Calculated properties

formula, case, theory, remark, result
O-site N near the a-Al2O3/a-InGa3Zn2O8 interface, "layer: amorphous InGa3Zn2O8, distance from interface 1: 6.3 Å, bonded atoms: 1 Ga + 2 In + 1 Zn", HISS, one site in one model; a metastable level in HSE06; the glass itself may hold the carrier; includes a wider rearrangement of the stack; not converged with the cell's size; an unsure charge correction; its depth differs with its charge; the same calculation in HSE06 missed its lab check, (+3/+2) charge transition level above the VBM of amorphous InGa3Zn2O8 3.73 eV
interstitial O near the interface of amorphous HfO2 on amorphous InGa3Zn2O8, "2.5 Å into the amorphous HfO2 from interface 1, bonded to 2 Hf + 1 O at charge +2, bonded to 3 Hf + 1 Zn at charge -2", HSE06, one site in one model; a metastable level; the defect moves or rebonds away from this site; this method missed its lab check, (+1/0) charge transition level above the VBM of amorphous InGa3Zn2O8 1.10 eV; E_CBM(a-InGa3Zn2O8) − ε(+1/0) 1.76 eV; (+1/0) charge transition level above the VBM of amorphous HfO2 0.56 eV; E_CBM(a-HfO2) − ε(+1/0) 5.00 eV; (0/-1) charge transition level above the VBM of amorphous InGa3Zn2O8 2.83 eV; E_CBM(a-InGa3Zn2O8) − ε(0/-1) 0.03 eV